{"formula": "a-TiO2-Nb2O5 (molar ratio 83:17)", "xc": "r2SCAN+rVV10", "remark": "a learned potential made the glass; this method failed its lab check; its conductivities tend to be low", "harmonic Allen-Feldman heat conductivity at 300 K [W/mK]": 1.04, "thermal diffusivity a (T = 300 K) [mm²/s]": 0.419}
{"formula": "a-Ta2O5-TiO2-La2O3 (molar ratio 48.4:41.3:10.3)", "xc": "r2SCAN+rVV10", "remark": "a learned potential made the glass; this method failed its lab check; its conductivities tend to be low", "harmonic Allen-Feldman heat conductivity at 300 K [W/mK]": 0.716, "thermal diffusivity a (T = 300 K) [mm²/s]": 0.316}
{"formula": "a-Sb56S36Ge8", "xc": "r2SCAN+rVV10", "remark": "a learned potential made the glass; this method failed its lab check; its conductivities tend to be low", "harmonic Allen-Feldman heat conductivity at 300 K [W/mK]": 0.164, "thermal diffusivity a (T = 300 K) [mm²/s]": 0.121}
{"formula": "a-Ta2O5-SiO2-TiO2 (molar ratio 46:35:19)", "xc": "r2SCAN+rVV10", "remark": "a learned potential made the glass; this method failed its lab check; its conductivities tend to be low", "harmonic Allen-Feldman heat conductivity at 300 K [W/mK]": 0.650, "thermal diffusivity a (T = 300 K) [mm²/s]": 0.312}